Calculations on cyclo[C(CHCH)CCCHCH](ads) + O(ads) → cyclo[C(CHC)CCCHCH](ads) + OH(ads) on Ru(10-15) with optB88-vdW//rev-vdW-DF2 (remark: not checked against measurements) yield a reaction energy at infinite separation of the adsorbed species of 0.15 eV.